Simulation summary

| Compound | Symmetry | Case | Theory | Remark | Result |
|---|---|---|---|---|---|
| Ba3 O6 Sb2 | P-1, no. 2 | mobile electrons | HSE06+SOC | - | highest power factor over relaxation time (300 K) 8.5 ×10¹⁰ W/(m K² s); highest power factor over relaxation time (600 K) 9.4 ×10¹⁰ W/(m K² s); highest power factor over relaxation time (900 K) 11 ×10¹⁰ W/(m K² s) |
| 2H-LiNbS2 | P63/mmc, no. 194 | p-type transport | r2SCAN+SOC | The undoped crystal's own electrons and holes change the coefficient by 10 μV/K or more up to 10¹⁸ per cm³ at 900 K, and the second set's often at heavier doping and lower temperature too. Those values hang on the gap, and on giving electrons and holes the same relaxation time. r2SCAN usually makes a gap too narrow. HSE06 gives these bands a gap of 1.14 eV | highest power factor over relaxation time (with a coefficient of at least 100 microvolt per K, 900 K) 25 ×10¹⁰ W/(m K² s) |
| Bi2 Mg1 Se4 | R-3m, no. 166 | p-type transport | r2SCAN+SOC | The undoped crystal's own electrons and holes change the coefficient by 10 μV/K or more up to 10¹⁸ per cm³ at 600 K and up to 10¹⁹ at 900 K, and the second set's often at heavier doping and lower temperature too. Those values, of which some even have their sign reversed, hang on the gap, and on giving electrons and holes the same relaxation time. r2SCAN usually makes a gap too narrow. HSE06 gives these bands a gap of 0.51 eV | highest power factor over relaxation time (600 K) 13 ×10¹⁰ W/(m K² s); highest power factor over relaxation time (900 K) 35 ×10¹⁰ W/(m K² s) |
| ordered CdSn0.5Si0.5As2 | I-42m, no. 121 | mobile electrons | HSE06+SOC | - | highest power factor over relaxation time (with a coefficient of at least 100 microvolt per K, 300 K) 0.61 ×10¹⁰ W/(m K² s); highest power factor over relaxation time (with a coefficient of at least 100 microvolt per K, 600 K) 12 ×10¹⁰ W/(m K² s) |